| formula | symmetry | system | method | result |
|---|---|---|---|---|
| CuAuLi | Imma | - | PW91 | density of states within about 0.4 eV of the Fermi energy 0.301 states/eV per atom |
| MoN | P63/mmc | neutral Mo vacancy (site 2 of 2), 32-atom cell | PBE+rVV10L | density of states within about 0.4 eV of the Fermi energy 0.385 states/eV per atom |
| MoHfN2 | P-6m2 | - | DFT (PBE) | density of states within about 0.4 eV of the Fermi energy 0.543 states/eV per atom |
| TiTaMo2Si8 | C222 | neutral Mo vacancy, 24-atom cell | WC | density of states within about 0.4 eV of the Fermi energy 0.334 states/eV per atom |
| VWS4 | P-6m2 | - | vdW-DF-C09 | density of states within about 0.4 eV of the Fermi energy 0.330 states/eV per atom; degree of spin polarisation around E_F -14.21 %; maximum site-projected spin moment 0.611 μB |
| WTaS3Se | P3m1 | Nb incorporated on the Ta sublattice, 1/4 substitution | PBE+D3(BJ) | density of states within about 0.4 eV of the Fermi energy 0.350 states/eV per atom |
| ordered In0.5Ga0.5As0.25Sb0.75 | R3m | Zn incorporated on the In sublattice (site 2 of 2), 1/8 substitution | r2SCAN meta-GGA | density of states within about 0.4 eV of the Fermi energy 0.114 states/eV per atom |
| ZrHfCN | R3m | Pb incorporated on the Zr sublattice, 12.5% Pb doping | DFT (PBEsol) | density of states within about 0.4 eV of the Fermi energy 0.248 states/eV per atom |